First-principles data

According to r2SCAN, a (100) slab of MgScZr (thickness t ≈ 8 Å) has a N(E) within ~0.2 eV of E_F of 0.926 states/eV per atom.
According to HLE17, BeZnTe2 in P3m1, trigonal has a hole conductivity effective mass (directional harmonic mean) of 0.389 m₀.
According to PBEsol, GdCoC in P42/mmc has a N(E) within ~0.4 eV of E_F of 0.757 states/eV per atom, a degree of spin polarisation around E_F of 10.19 % and a largest on-site spin moment of 6.905 μB.
At the r²SCAN+rVV10 level, a neutral Co interstitial in rocksalt InN (32-atom simulation cell) (remark: doubtful: the moment doesn't fit the electron count, so bands are partly filled on this k-mesh) shows a M_tot per cell of 1.188 μB and a largest on-site spin moment of 1.034 μB.
At the r2SCAN level, a neutral K vacancy (site 2 of 2) in ferroelectric alpha-K2ZnBr4 in P21 (28-atom cell, from the pure elements) shows a ΔE_f of 5.2 eV.
According to r2SCAN, Zn3Sn2SiO9 in C2, monoclinic (remark: doubtful) has a hole conductivity effective mass (directional harmonic mean) of 1.839 m₀.
At the HSE12s level, MoWRh6Al4 in I4/mmm, tetragonal shows a N(E) within ~0.4 eV of E_F of 0.252 states/eV per atom and a mixing enthalpy with respect to P4/mmm WRh3Al2 and P4/mmm MoRh3Al2 of -2.014 meV per atom.
At the MACE-MPA-0 (machine-learned potential) level, a neutral Ge vacancy defect in Ca2Zn2SiGe in P-6m2, hexagonal (relative to the pure elements, supercell of 24 atoms) shows a ΔE_f of 1.9 eV.